Simulation summary

Q: What does MACE-MPA-0+D3(BJ) (machine-learned potential) give for ZrGeO₄ (zirconium orthogermanate) (space group I-4m2)?
A: The ΔH_f is -2.59 eV atom⁻¹.

Task: estimate the r2SCAN+rVV10 result for CuCdHfSnO₆ (space group R3) (remark: doubtful: it includes the strain energy of another functional's geometry).
Answer: ΔH_f -2.08 eV atom⁻¹

Q: What does optB88-vdW give for rhombohedral perovskite BiAlO₃ (remark: doubtful: it includes the strain energy of another functional's geometry)?
A: The ΔH_f is -2.32 eV atom⁻¹.

Q: What does r2SCAN give for CdPbSnS₃ (space group Pm)?
A: The ΔH_f is -0.58 eV atom⁻¹.

Task: estimate the AM05 result for CuPt-ordered InAlP2 (space group R3m) (remark: doubtful: it includes the strain energy of another functional's geometry).
Answer: ΔH_f -0.34 eV atom⁻¹

Task: estimate the PBE result for TaTiSi₂ (space group Cmmm).
Answer: ΔH_f -0.37 eV atom⁻¹

Q: What does r2SCAN+D3(BJ) give for HfSnTeS3 (space group Pm)?
A: The ΔH_f is -1.01 eV atom⁻¹.

Q: What does PBE give for Si2CGe (space group R3m)?
A: The ΔH_f is 0.37 eV atom⁻¹.